| crystal | space group | system | method | remark | quadrupole coupling eQVzz/h of ⁴⁷Ti [MHz] |
|---|---|---|---|---|---|
| rutile TiO2 | P42/mnm | W on Ti's site, charge 0, spin 1, about Cs symmetry, nucleus: Ti with 6 O at 1.93 to 2.00 Å, 3.56 Å from the atom with the most spin | DD-PBE0 on HSE06 geometries | not checked against measurements | -8.56 |
| 4H-CSi | - | Ti–O complex (Ti_Si–Oᵢ), 4H polytype, charge -1, spin 1/2, on the quasi-cubic site of Si, about Cs symmetry, nucleus: Ti with 1 O at 1.95 Å and 4 C at 2.03 to 2.08 Å, part of the defect and with the most spin | r2SCAN on HSE06 geometries | not checked against measurements; this charge is never the stable one; sensitive to the k-mesh | 38.4 |